Ba2BiAlO6 (Fm-3m) | r2SCAN | V/N 13.4 Å³/atom
MgFeRu (Imma) | r2SCAN | ρ_calc 6.60 g cm⁻³ | energy above the lowest-energy combination of other phases 141 meV per atom | cohesive energy of the solid 4.16 eV/atom | density of states at the Fermi energy 0.69 per eV per atom
cubic sodium niobate (NaNbO3) (Fd-3m) | r2SCAN | ρ_calc 3.86 g cm⁻³ | energy above the lowest-energy combination of other phases 118 meV per atom | cohesive energy of the solid 5.83 eV/atom; vs measured: NaNbO3 (orthorhombic, Pbcm): density 4.55 g/cm³
orthorhombic In1 Mo2 Ti1 (Cmc21) | r2SCAN | ρ_calc 8.29 g cm⁻³ | energy above the lowest-energy combination of other phases 46 meV per atom | cohesive energy of the solid 4.73 eV/atom | density of states at the Fermi energy 0.53 per eV per atom
CsCl-type ruthenium aluminide | r2SCAN | ρ_calc 8.02 g cm⁻³ | cohesive energy of the solid 5.66 eV/atom | density of states at the Fermi energy 0.772 per eV per atom; vs measured: density 7.87 g/cm³ (CsCl type (B2), theoretical density)
tetragonal Co2 Ti3 W5(103) (P4/mmm) | r2SCAN | surface energy σ 3.12 J/m^2
monoclinic As1 Fe1 O1 Sr1 (P21/m) | r2SCAN | computed smallest valence-to-conduction band separation at the same k-point 0.11 eV
orthorhombic Be1 Li2 O2 (Ibam) | r2SCAN | ρ_calc 2.35 g cm⁻³ | energy above the lowest-energy combination of other phases 16 meV per atom | cohesive energy of the solid 4.90 eV/atom